Computed values

Compound  Case  Functional  ⁶⁹Ga nuclear quadrupole coupling eQV_zz/h [MHz]  Spin density integrated over the atom's Voronoi cell [electrons]
wurtzite gallium(III) nitride  Li_Ga-Beᵢ, charge +1, spin 1/2, about Cs symmetry, nucleus: Ga with 4 N at 1.93 to 1.95 Å, 1.95 Å from the atom with the most spin, mean of 2 alike  DD-PBE0 on HSE06 geometries  14.6  -0.007